Calculated properties

Task: estimate the DFT (PBEsol) result for PbZnSSe [P4/mmm].
Answer: θ_D^el 240.4 K

Task: estimate the DFT (PBE) result for InAl2N3 [P3m1].
Answer: θ_D^el 609.1 K